With HISS+SOC, we obtain for a (1 0 0)-oriented surface of SSe2Te2Zn5 (I-4m2) (4.1 Å thick film) a calculated bandgap of 2.97 eV.